DFT results

MnNiTe2O8 (space group P-3m1); HSE (remark: doubtful: the cell is unstable against strain in DFT); c11 138.7 GPa; c12 184.9 GPa; c13 57.23 GPa; c33 212.4 GPa; c44 22.39 GPa
AlAg2 (space group #59), (001) in-plane biaxial strain of -0.5%; GGA-PBEsol; D(E) averaged from about 0.2 eV below to about 0.2 eV above EF 0.314 states/eV per atom; strain energy per atom 0.349 meV atom⁻¹; mean biaxial stress (tension positive) -0.784 GPa
Mn2Cu9Sb (space group P4/mmm), on the lattice of Mn2Ni9Sb; N12; total magnetic moment per atom 0.58 μB per atom
ZrTi2W (space group P4/mmm); HSE (remark: doubtful: it includes the strain energy of another functional's geometry); E_form 0.11 eV per atom
Zr7C3N4 (space group #166), -0.5% axial strain in the [11-20] direction; PET-MAD-S 1.6 (machine-learned potential); V/N 12.6 Å^3/atom
GaAl4P5 (space group I-4m2); mTASK; directional harmonic mean hole mass ⟨1/mh*⟩⁻¹ 0.373 m_e
cadmium sulphide (space group #156), lattice fixed to that of HgS; WC; computed band gap 0.90 eV [expt.: unstrained CdS (P63mc): band gap 2.4 eV (bulk)]
Zn4MgS4Se (space group #44); PET-MAD-S 1.6 (machine-learned potential); lowest optical-branch frequency at the BZ center (negative for an imaginary mode) 58.78 cm^-1
CdSiP2 (space group I-42d), +1.5% biaxial strain in the (001) plane, other dimensions held; TASK; directional harmonic mean hole mass ⟨1/mh*⟩⁻¹ 0.320 m_e [expt.: unstrained CdSiP2 (chalcopyrite, I-42d): hole mass 0.7 m_e]
Pd3RuGe2Si2 (space group #99), +1.5% biaxial (001) strain at constant perpendicular cell length; r²SCAN; total magnetic moment per atom 0.07 μB per atom
CrVTa3N5 (space group #160); PET-OMat-S (machine-learned potential); E_form -0.87 eV per atom
SnHgK2S2Te2 (space group #42); GGA-PBEsol; D(E) averaged from about 0.2 eV below to about 0.2 eV above EF 0.118 states/eV per atom
Fe2Sr3O4I2 (space group #139); HSE (remark: doubtful: the run may have ended in a false, metastable or unconverged electronic or spin state); computed band gap 0.00 eV
KHgN3O6 (space group R3); LDA (remark: doubtful: it includes the strain energy of another functional's geometry); E_form -0.90 eV per atom
MnIr7 (space group I4/mmm); GGA-PBEsol; D(E) averaged from about 0.4 eV below to about 0.4 eV above EF 0.943 states/eV per atom; max. Γ phonon freq. (computed cell) 237.9 cm^-1; largest atomic spin magnetic moment 2.714 μ_B
zirconium trisulfide (space group #63), 4.5 GPa; optB86b-vdW; V/N 19.4 Å^3/atom